Simulation summary

- Ba2HfO4 (I4/mmm, #139), gap: HSE06, wavelength: 589, thickness: 500: r2SCAN with independent particles and HSE06's gap spread in the absorption edge across light polarizations 0.32 eV, absorption coefficient at 589 nm 0.00 per μm, maximum theoretical power conversion efficiency (PCE) of a solar absorber layer 500 nm thick 0.0 %, high-frequency dielectric constant ε∞ in the independent-particle approximation 3.86, Abbe's number 39.7